According to r²SCAN, Cu2ZnO4 (R3m) has a mean phonon frequency of 336 cm-1, a Debye temperature of the mean phonon frequency of 644 K, a widest phonon gap of 30 cm-1, a zero point energy of 62.5 meV/atom and an isochoric specific heat at 298 K of 0.538 J/(g K). According to r²SCAN, Cs₂RbFe(CN)₆ (P2₁/c, no. 14) has a mean phonon frequency (Cs) of 46 cm-1, a mean phonon frequency (Rb) of 77 cm-1, a mean phonon frequency (Fe) of 320 cm-1, a mean phonon frequency (C) of 699 cm-1 and a mean phonon frequency (N) of 491 cm-1. At the r²SCAN+U level, Ba2Co(BO3)2 (C2/m) shows a mean phonon frequency (Ba) of 109 cm-1, a mean phonon frequency (Co) of 187 cm-1, a mean phonon frequency (B) of 880 cm-1 and a mean phonon frequency (O) of 448 cm-1. At the r²SCAN level, CaCu5-type SrCu₅ shows a mean phonon frequency (Sr) of 121 cm-1 and a mean phonon frequency (Cu) of 145 cm-1.